- Ni₂YZn(001) [Pmma, no. 51], slab thickness = 13.0 Å: SG4 (remark: doubtful: it includes the strain energy of another functional's geometry) γ_surf 1.06 J/m²